When an N atom (bonded to 3 Si at 1.66 to 1.85 Å; 1.7 Å from the defect's centre; 3.6 Å into the amorphous Si3N4 from the interface at the N face (000-1) of GaN) at a Si dangling bond (backed by three N) (charge +1; 4.9 Å into the amorphous Si3N4 from the interface at the N face (000-1) of GaN) in a stack of Si3N4 on polar-face GaN is calculated with HSE06 ΔSCF (remark: atoms' shifts narrowly missed their lab check; one small model of the interface), the core-level N 1s binding-energy shift (relative to the same atom without the defect) is 1.22 eV.

When an N atom (bonded to 2 C and Zr, and to Si of the surface; one of 3 alike) of intact adsorbed Zr(NEtMe)4 on bare (0001) face of beta-Si3N4 (coverage 0.67 × 10¹⁴ cm⁻²) is calculated with PBEsol ΔSCF on r²SCAN+rVV10 geometries (remark: not checked against measurements; the surface is metastable, as it has a lower form; partly dissociated, with a bond stretched by over 18%), the core-level N 1s binding-energy shift (relative to N bonded to 2 C and Zr in gaseous Zr(NEtMe)4) is 1.82 eV.